Computed values

DFT-HSE06 run on Si dangling bond (backed by three O) with added SH near the interface of SiO2 on Si0.75Ge0.25(001) strained to Si, 3.6 Å into the amorphous SiO2 from interface 2 (remark: one site in one model; shallow levels aren't counted; a lower structure may be missing; its depth differs with its charge) finished: stable charge state for E_F from E_V to E_C in Si0.75Ge0.25 = 0.00 e
DFT-r2SCAN run on gallium vacancy near the heterointerface of pseudomorphic Al0.5Ga0.5N grown on GaN(0001), 4.2 Å into the GaN from interface 2, the N face, (000-1), of GaN against Al0.5Ga0.5N, at a site bonded to 4 N (remark: one site in one model; a metastable level in HSE06; a broken-symmetry spin state; the same calculation in HSE06 missed its lab check) finished: (+1/0) charge transition level above the VBM of GaN = 0.05 eV